Computed values

crystal, symmetry, case, theory, remark, result
dititanium nitride, P4₂/mnm, interstitial In atom (Inᵢ), DFT-r2SCAN, "not checked against measurements; a lower, disordered structure isn't counted", E_sol(In) vs. bulk In 6.77 eV
trinickel silicide, Pm-3m, interstitial Mg atom (Mgᵢ), DFT-r2SCAN, not checked against measurements; it pushes an atom of Ni off its site, E_sol(Mg) vs. bulk Mg 4.17 eV
Mo₃Al, Pm-3n, "Ti substitutional on Al (Ti(Al)), chemical potentials bounded by the elemental phases or spontaneous vacancy formation, competing compounds not considered", PBEsol on r2SCAN geometries, not checked against measurements, "Ti impurity formation energy in the Mo-rich limit, referenced to bulk Ti -0.13 eV; Ti impurity formation energy in the Al-rich limit, referenced to bulk Ti 0.83 eV"
NbSi2, P6222, "Zr on Nb's site, rich limits set by the pure elements or spontaneous vacancies, ignoring other compounds", RPBE on r2SCAN geometries, not checked against measurements, "Zr impurity formation energy in the Nb-rich limit, referenced to bulk Zr 0.12 eV; Zr impurity formation energy in the Si-rich limit, referenced to bulk Zr -1.46 eV"
an extra W atom in amorphous LaAlO3, -, "charge +4, Fermi level at mid-gap, mean over cells' lowest sites", DFT-r2SCAN, not checked against measurements; a learned potential made the glass, solution energy with bulk tungsten as the reference state 1.62 eV; solution energy referenced to the isolated W atom -6.30 eV
Ti3SiC2, P63/mmc, interstitial Mo, PBEsol on r2SCAN geometries, not checked against measurements, E_sol(Mo) vs. bulk Mo 2.27 eV
Ru₂Al₃, I4/mmm, vanadium substitutional on Ru, DFT-r2SCAN, not checked against measurements, dissolution energy of V with elemental bulk V and Ru as reference states 1.38 eV
osmium, P6₃/mmc, substitutional Na atom (Na(Os)), RPBE on r2SCAN geometries, not checked against measurements, E_sol(Na) vs. bulk Na 3.73 eV
amorphous-phase GeSe₂, -, "one NH3 molecule, lowest-energy site in one cell, centered 3.22 Å from the nearest atom of the pristine glass, shortest contact N–Ge 2.15 Å", r2SCAN+rVV10, not checked against measurements; a learned potential made the glass; bonds of the glass change, "solution energy (relative to the free gas, negative if bound) -0.80 eV; ΔZPE of dissolution 0.11 eV"
an extra W atom in organosilicate glass (SiCOH) with two methyl groups to three Si, -, "charge +2, Fermi level at mid-gap, mean over cells' lowest sites", r2SCAN+rVV10 on r2SCAN geometries, not checked against measurements; the glass is a bond-switching model, solution energy with bulk tungsten as the reference state 7.24 eV; solution energy referenced to the isolated W atom -1.11 eV
Sn dissolved interstitially in a-SiCN:H with 21% H, -, "+1 charge state, Fermi level at the middle of the gap, averaged over supercells using the most stable site in each", HSE06 on r2SCAN geometries, not checked against measurements; the glass is a bond-switching model; the guest binds to a flaw of the glass in some cells; the glass settled further in some cells; charge or spin leaves the guest in some cells, solution energy referenced to the isolated Sn atom -0.51 eV
zirconium, P6₃/mmc, substitutional Zn atom (Zn(Zr)), DFT-r2SCAN, not checked against measurements, E_sol(Zn) vs. bulk Zn -0.15 eV
an extra W atom in hydrogenated amorphous silicon carbonitride (SiCN:H) with 21% H, -, "charge +2, Fermi level at mid-gap, mean over cells' lowest sites", DD-PBE0 on r2SCAN geometries, not checked against measurements; the glass is a bond-switching model; the guest binds to a flaw of the glass in some cells; the glass settled further in some cells, solution energy referenced to the isolated W atom -4.61 eV
tantalum nitride, P-62m, "Bi substitutional on Ta (Bi(Ta)), lowest of the nonequivalent sites, elemental-reference or zero-vacancy-energy bounds for the rich limits, equilibrium with other compounds disregarded", RPBE on r2SCAN geometries, not checked against measurements; may not be converged with the cell's size, "Bi impurity formation energy in the Ta-rich limit, referenced to bulk Bi 5.08 eV; Bi impurity formation energy in the N-rich limit, referenced to bulk Bi 3.11 eV"
tantalum diboride, P6/mmm, "Cl at a vacancy trap on the B sublattice, Cl coordinated by 1 B, vacancy formation energy included, Cl referenced to gas-phase Cl₂ and removed B to elemental B", RPBE on rescaled r2SCAN geometries, "not checked against measurements; the real crystal is probably full of vacancies, unlike this ideal one", E_sol (no ZPE) 8.21 eV; zero-point-corrected dissolution energy (zero-point term from r²SCAN) 8.24 eV
interstitial Sb in amorphous BN with sp²-hybridized bonding, -, "charge state q = 0, lowest-energy site per supercell, averaged over supercells", DFT-r2SCAN, not checked against measurements; the glass is a bond-switching model; the guest binds to a flaw of the glass in some cells; the glass settled further in some cells, solution energy with bulk antimony as the reference state 1.05 eV; solution energy referenced to the isolated Sb atom -1.49 eV
MoC, P-6m2, Pd on C's site, DFT-r2SCAN, not checked against measurements, solution energy of Pd relative to bulk Pd and diamond 6.90 eV
PtAl2, Fm-3m, "Zr on Al's site, rich limits set by the pure elements or spontaneous vacancies, ignoring other compounds", optB86b-vdW on r2SCAN geometries, not checked against measurements, "Zr impurity formation energy in the Pt-rich limit, referenced to bulk Zr -0.81 eV; Zr impurity formation energy in the Al-rich limit, referenced to bulk Zr 0.52 eV"
tungsten mononitride, Pm-3m, vanadium substitutional on W, DFT-r2SCAN, not checked against measurements, dissolution energy of V with elemental bulk V and W as reference states -0.71 eV
an extra Mo atom in amorphous Ru50Ti50, -, "relaxed from the largest voids, mean over sites", PBEsol on r2SCAN geometries, not checked against measurements; a learned potential made the glass, solution energy with bulk molybdenum as the reference state 0.75 eV
palladium silicide, P-62m, "K substitutional on Si (K(Si)), lowest of the nonequivalent sites, elemental-reference or zero-vacancy-energy bounds for the rich limits, equilibrium with other compounds disregarded", DFT-r2SCAN, not checked against measurements, "K impurity formation energy in the Pd-rich limit, referenced to bulk K 1.27 eV; K impurity formation energy in the Si-rich limit, referenced to bulk K 3.35 eV"
MoN, Pnma, "Pt on N's site, rich limits set by the pure elements or spontaneous vacancies, ignoring other compounds", DFT-r2SCAN, "not checked against measurements; the perfect host can distort, which makes this less sure", "Pt impurity formation energy in the Mo-rich limit, referenced to bulk Pt 5.12 eV; Pt impurity formation energy in the N-rich limit, referenced to bulk Pt 6.14 eV"
Zn atom inserted into amorphous W₂C, -, "largest-void insertion with ionic relaxation, mean of the per-site values", PBEsol on r2SCAN geometries, not checked against measurements; a learned potential made the glass; the glass settled further at some sites, solution energy with bulk zinc as the reference state 1.00 eV
nickel disilicide, Fm-3m, "Sc substitutional on Si (Sc(Si)), chemical potentials bounded by the elemental phases or spontaneous vacancy formation, competing compounds not considered", PBEsol on r2SCAN geometries, not checked against measurements, "Sc impurity formation energy in the Ni-rich limit, referenced to bulk Sc -1.12 eV; Sc impurity formation energy in the Si-rich limit, referenced to bulk Sc -0.45 eV"
Ta4N5, I4/m, Ru on Ta's site, optB86b-vdW on r2SCAN geometries, not checked against measurements, dissolution energy of Ru with elemental bulk Ru and Ta as reference states 3.93 eV
vanadium disilicide, P6₂22, "He at a vacancy trap on the V sublattice, 10 Si and 4 V around He, counting the energy to form the vacancy, He dissolved from its own gas, removed V placed in a pure V reservoir", DFT-r2SCAN, not checked against measurements, E_sol (no ZPE) 4.77 eV; ZPE-corrected solution energy 4.88 eV
amorphous TiSi2O6, -, "one Ne atom, at one cell's lowest site, centred 3.12 Å from the nearest atom of the undisturbed glass, closest contact Ne to O 3.12 Å", rev-vdW-DF2 on r2SCAN+rVV10 geometries, not checked against measurements; a learned potential made the glass, "solution energy (relative to the free gas, negative if bound) -0.11 eV"
VN, P-6m2, "Ca on V's site, rich limits set by the pure elements or spontaneous vacancies, ignoring other compounds", optB86b-vdW on r2SCAN geometries, not checked against measurements; a structure wasn't relaxed in its final electronic state, "Ca impurity formation energy in the V-rich limit, referenced to bulk Ca 4.68 eV; Ca impurity formation energy in the N-rich limit, referenced to bulk Ca 1.95 eV"
hafnium nitride, Fm-3m, "Mg substitutional on Hf (Mg(Hf)), chemical potentials bounded by the elemental phases or spontaneous vacancy formation, competing compounds not considered", PBEsol on r2SCAN geometries, not checked against measurements, "Mg impurity formation energy in the Hf-rich limit, referenced to bulk Mg 0.69 eV; Mg impurity formation energy in the N-rich limit, referenced to bulk Mg -1.20 eV"
extra Sn atom in amorphous phosphosilicate with eight Si per P, -, "charge state q = 0, lowest-energy site per supercell, averaged over supercells", HSE06 on r2SCAN geometries, not checked against measurements; the glass is a bond-switching model, solution energy referenced to the isolated Sn atom -1.38 eV
an extra Sn atom in amorphous SiOCN with 11% H, -, "charge 0, mean over cells' lowest sites", HSE06 on r2SCAN geometries, not checked against measurements; the glass is a bond-switching model, solution energy referenced to the isolated Sn atom -1.61 eV
NbN, P-6m2, Ge on N's site, RPBE on r2SCAN geometries, not checked against measurements, "Ge impurity formation energy, referenced to bulk Ge and N₂ 5.74 eV"